Relaxed structures from a DFT study of F on N's site next to Zn on Ga's site in GaN (P63mc)

They can include metastable forms and reference structures, such as a clean host or a free molecule. Learned potentials proposed many of the starting structures, and made any amorphous part.

A periodic cell (FGa77N77Zn, charge -1), relaxed in r2SCAN:
156
Lattice="11.1433 -2.7573 5.1844 -1.5919 -8.2718 10.3687 6.3676 -5.5145 -10.3687" pbc="T T T"
N 7.955 -6.435 -8.413
Ga 6.361 -7.358 -7.783
N 4.755 -4.607 -5.859
N 6.363 -7.361 -5.831
N 9.554 -7.358 -5.831
N 12.733 -7.347 -5.81
Ga 6.361 -9.198 -5.176
Ga 9.549 -9.194 -5.176
Ga 7.958 -6.453 -5.221
Ga 4.776 -6.436 -5.191
Ga 11.143 -6.434 -5.187
N 6.294 -3.649 -3.343
N 6.372 -9.168 -3.221
N 9.549 -9.186 -3.226
N 12.733 -9.195 -3.227
N 15.916 -9.198 -3.234
N 4.782 -6.434 -3.243
N 7.965 -6.428 -3.25
N 11.141 -6.438 -3.237
N 3.166 -3.67 -3.246
Ga 7.928 -4.552 -2.925
Ga 4.783 -10.1 -2.588
Ga 7.958 -10.101 -2.585
Ga 11.142 -10.114 -2.586
Ga 14.324 -10.12 -2.594
Ga 12.733 -7.357 -2.594
Ga 15.907 -7.358 -2.617
Ga 6.376 -7.326 -2.561
Ga 9.557 -7.35 -2.568
Ga 4.758 -4.591 -2.604
F 7.768 -3.739 -1.236
N 4.712 -4.617 -0.683
N 11.168 -4.617 -0.652
N 6.361 -12.861 -0.635
N 4.797 -10.082 -0.634
N 7.955 -10.092 -0.636
N 11.158 -10.128 -0.636
N 14.335 -10.119 -0.64
N 9.591 -7.398 -0.635
N 12.748 -7.367 -0.644
N 3.199 -7.35 -0.636
N 6.439 -7.273 -0.618
N 3.168 -1.83 -0.64
Ga 11.153 -11.963 -0.006
Ga 14.331 -11.957 0.003
Ga 4.777 -11.929 -0.005
Ga 7.942 -11.922 0.001
Ga 3.191 -9.181 -0.007
Ga 9.564 -9.202 0.003
Ga 12.742 -9.201 -0.001
Ga 6.394 -9.123 -0.004
Ga 11.153 -6.453 -0.004
Ga 4.808 -6.406 -0.002
Ga 14.322 -6.433 -0.009
Ga 9.477 -3.879 0.045
Ga 3.173 -3.681 -0.013
Ga 1.584 -0.916 0
Ga 8.103 -6.243 0.055
Zn 6.167 -3.541 0.082
N 11.15 -11.952 1.949
N 3.178 -9.185 1.946
N 6.368 -9.182 1.946
N 9.545 -14.703 1.956
N 4.771 -11.943 1.951
N 7.956 -11.942 1.957
N 14.332 -11.945 1.957
N 9.563 -9.2 1.957
N 12.741 -9.194 1.955
N 7.965 -6.465 2.035
N 1.588 -6.434 1.954
N 4.777 -6.432 1.958
N 11.141 -6.439 1.956
N 3.182 -3.681 1.95
N 6.373 -3.681 2.035
N 9.554 -3.677 2.008
Ga 6.365 -12.865 2.581
Ga 9.557 -12.868 2.578
Ga 12.741 -12.873 2.586
Ga 4.777 -10.094 2.568
Ga 7.96 -10.096 2.581
Ga 11.15 -10.116 2.594
Ga 14.337 -10.106 2.597
Ga 6.368 -7.352 2.606
Ga 9.556 -7.365 2.614
Ga 12.731 -7.353 2.592
Ga 3.186 -7.346 2.588
Ga 1.593 -4.596 2.595
Ga 4.783 -4.596 2.606
Ga 7.954 -4.611 2.613
Ga 11.143 -4.602 2.604
Ga 3.187 -1.844 2.582
Ga 6.37 -1.843 2.599
N 6.364 -12.863 4.543
N 9.567 -12.871 4.527
N 12.743 -12.864 4.541
N 1.594 -10.109 4.539
N 4.772 -10.086 4.514
N 7.962 -10.096 4.53
N 11.148 -10.112 4.549
N 12.716 -7.354 4.546
N 3.178 -7.345 4.543
N 1.588 -4.593 4.55
N 14.329 -15.614 4.555
N 6.357 -7.359 4.567
N 9.554 -7.363 4.57
N 4.766 -4.6 4.565
N 7.958 -4.6 4.577
N 11.141 -4.6 4.558
Ga 4.73 -11.924 5.102
Ga 7.988 -11.933 5.127
Ga 12.733 -14.7 5.181
Ga 11.153 -11.949 5.181
Ga 3.178 -9.182 5.179
Ga 6.367 -9.196 5.194
Ga 9.553 -9.197 5.201
Ga 12.746 -9.19 5.183
Ga 1.586 -6.432 5.187
Ga 4.771 -6.438 5.197
Ga 7.956 -6.441 5.192
Ga 11.137 -6.439 5.196
Ga 6.365 -3.678 5.184
Ga 9.548 -3.675 5.181
N 12.727 -14.702 7.132
N 11.143 -11.95 7.133
N 7.991 -11.947 7.07
N 3.168 -9.179 7.125
N 6.37 -9.214 7.144
N 1.584 -6.424 7.14
N 4.774 -6.441 7.15
N 7.957 -6.447 7.148
N 11.138 -6.441 7.148
N 9.541 -9.207 7.155
Ga 9.553 -12.876 7.771
Ga 12.735 -12.865 7.773
Ga 1.587 -10.106 7.773
Ga 4.757 -10.108 7.794
Ga 7.952 -10.141 7.819
Ga 11.142 -10.114 7.782
Ga -0.005 -7.351 7.779
Ga 6.367 -7.372 7.787
Ga 9.546 -7.367 7.789
Ga 3.174 -7.349 7.782
N 11.145 -10.113 9.734
N 4.721 -9.971 9.711
N 6.385 -7.363 9.737
N 9.551 -7.375 9.742
N 3.156 -7.307 9.732
N 7.963 -10.196 9.774
Ga 11.138 -11.951 10.368
Ga 6.361 -9.227 10.363
Ga 9.528 -9.23 10.379
Ga 3.156 -9.144 10.366
N 11.136 -11.946 12.323
N 6.367 -9.193 12.327
N 9.552 -9.183 12.334
Ga 7.958 -10.111 12.962
